Calculated properties

WC predicts that trigonal In₃AlNSb₃ (P3m1, No. 156) has a volume of 28.5 Å³/atom.
PBEsol gives MnCo3Ga2 (P-3m1) a volume of 11.4 Å³/atom.
r2SCAN gives orthorhombic intermetallic Nb₆MoOs (Pmmm, No. 47) a volume of 17.1 Å³/atom.
PBEsol gives V2Cr2C3 (C2/m) a volume of 9.6 Å³/atom.